Calculated properties

Crystal	Case	Method	Remark	Phononic thermal conductivity at 300 K with 1 × 10¹⁷ defects per cubic centimeter [W/(m·K)]	Phonon heat conductivity for 1 × 10¹⁸ defects per cubic centimetre at 300 K [W/(m·K)]	Lattice thermal conductivity at 300 K for a defect concentration of 1 × 10¹⁹ cm⁻³ [W/(m·K)]	Phonon thermal conductivity at 300 K and a defect density of 1 × 10²⁰ cm⁻³ [W/(m·K)]
3C-silicon carbide	Rh substitutional on Si (Rh<sub>Si</sub>), defects of charge +1, ignoring scattering from mobile carriers	HSE06 (partly with r2SCAN force constants) + T-matrix and Boltzmann transport	the same calculation in r2SCAN missed its lab check on dopants that give free carriers; the defect's scattering is probably a little low; may not be converged in the phonon mesh; from a small supercell, whose images affect the defect strongly	536	506	405	221